{"compound": "tetragonal SrC2(1 1 0) slab", "system": "14.6 Å film", "method": "HSE06@PBE", "ionization potential (IP) [eV]": 5.53}
{"compound": "InGa4P3As2(11-20) slab", "space_group": "R3m", "system": "4.0 Å film", "method": "DFT (PBE)", "ionization potential (IP) [eV]": 5.44}
{"compound": "Sn2S3Se", "space_group": "Cm", "system": "two-dimensional structure, 1 layer", "method": "r²SCAN+D3(BJ)", "remark": "doubtful", "ionization potential (IP) [eV]": 6.58}
{"compound": "WMoS2Se2", "space_group": "Cm", "system": "two-dimensional structure, 1 layer", "method": "PBE+D3(BJ)", "ionization potential (IP) [eV]": 5.45}
{"compound": "LiCaAlF6 (lithium calcium aluminum fluoride)", "space_group": "P312", "system": "(11-20) facet, 7.5 Å film", "method": "PBE+D3", "ionization potential (IP) [eV]": 8.59}
{"compound": "ZrO2", "system": "(010) film, about 8 Å thick, with Hf for the outermost Zr", "method": "DFT (LDA)", "ionization potential (IP) [eV]": 4.01}
{"compound": "SnSi5", "space_group": "P3m1", "system": "(11-20) surface, 5.9 Å film, hydrogen-capped", "method": "DFT (PBE)", "ionization potential (IP) [eV]": 4.84}
{"compound": "InGaS2", "space_group": "R3m", "system": "sheet, 1 layer", "method": "PBE+D3", "remark": "doubtful", "ionization potential (IP) [eV]": 6.53}
{"compound": "3C-SiC(1 1 0) slab", "system": "6.2 Å film, hydrogen-capped", "method": "HSE06@PBE", "ionization potential (IP) [eV]": 5.77}
{"compound": "HfZrSe4 (hafnium zirconium selenide)", "space_group": "C2/m", "system": "two-dimensional structure, 2 layers", "method": "HSE06@PBE", "ionization potential (IP) [eV]": 5.88}
{"compound": "Na4MgTe2Cl2(1 0 0) slab", "space_group": "I4/mmm", "system": "11.8 Å film", "method": "DFT (PBE)", "ionization potential (IP) [eV]": 4.30}
{"compound": "hexagonal LaCl3(0001) slab", "system": "6.5 Å film", "method": "DFT (PBEsol)", "ionization potential (IP) [eV]": 6.78}
{"compound": "In3P2As(11-20) slab", "space_group": "P3m1", "system": "8.5 Å film", "method": "r²SCAN+D3(BJ)", "ionization potential (IP) [eV]": 5.35}
{"compound": "YScN2 (yttrium scandium nitride)", "system": "(110) slab, about 10 Å thick ({100} on the underlying cubic axes), with Al for the outermost Y", "method": "hybrid DFT (HSE06)", "ionization potential (IP) [eV]": 5.17}
{"compound": "CdBiO2Cl", "space_group": "P21/m", "system": "sheet, 2 layers", "method": "DFT (LDA)", "ionization potential (IP) [eV]": 7.31}
{"compound": "TiSiC2(11-20) slab", "space_group": "P6_3mc", "system": "6.4 Å film", "method": "DFT (PBEsol)", "ionization potential (IP) [eV]": 4.49}
{"compound": "GeSb2SeTe3", "system": "neutral Te on the Se site in a sheet, 28-atom cell", "method": "DFT (PBEsol)", "remark": "doubtful", "ionization potential (IP) [eV]": 4.38}
{"compound": "NaSnSb (sodium tin antimonide)", "space_group": "P6_3mc", "system": "(10-10) facet, 3.7 Å film", "method": "DFT (PBE)", "ionization potential (IP) [eV]": 4.51}
{"compound": "quartz (SiO2)", "space_group": "P3_221", "system": "(0001) facet, 9.1 Å film", "expt.": "SiO2 (amorphous): ionisation energy = 9.4 eV", "method": "r²SCAN+D4", "ionization potential (IP) [eV]": 8.73}
{"compound": "Ga4PAs2Sb(0 1 0) slab", "space_group": "Cm", "system": "6.2 Å film", "method": "DFT (PBE)", "ionization potential (IP) [eV]": 4.98}
{"compound": "Sc2InAl2N5 (scandium indium aluminum nitride)", "space_group": "C2/m", "system": "(1 1 0) facet, 5.9 Å film", "method": "DFT (PBE)", "ionization potential (IP) [eV]": 3.57}
{"compound": "SnPtS2Se2", "space_group": "C2/m", "system": "two-dimensional structure, 2 layers", "method": "DFT (PBE)", "ionization potential (IP) [eV]": 5.34}
{"compound": "alpha-GeTe", "space_group": "R3m", "system": "(11-20) surface, 16.6 Å film", "method": "DFT (LDA)", "ionization potential (IP) [eV]": 4.88}
{"compound": "Mg4SeTe3(0 1 0) slab", "space_group": "Cm", "system": "4.5 Å film", "method": "DFT (LDA)", "ionization potential (IP) [eV]": 6.13}